Simulation summary

rhombohedral AlGa2BAs4 (R3m) / r2SCAN0+SOC / calculated bandgap energy 1.57 eV